Calculated properties

- Mg2YSbO6 (space group R3, No. 146): rSCAN effective mass of electrons 0.46 m_e
- BaIr2BAs (space group I4mm), +5.4% shear strain between [110] and [001]: sX-LDA calculated bandgap 0.00 eV